Simulation summary

We ran r2SCAN+rVV10 on the etch step Cl2(g) → Cl (on a further Ge) + Cl (on the site's own Ge), with the surface's Ge-Ge and Ge-Ge parted, and Ge-H formed (the first reaction of Cl2 near the Ge-Ge chain bond of (*Ge)(*GeH)2GeH) on Ge(110) surface with each topmost Ge atom bonded to one H atom (computational cell spanning 1.36 nm² in the surface plane) and found that its TS bond distance of the Cl–Cl bond cleaved in the reaction is 2.37 angstrom and its lower bound for the imaginary wavenumber at the transition state is 271 cm-1.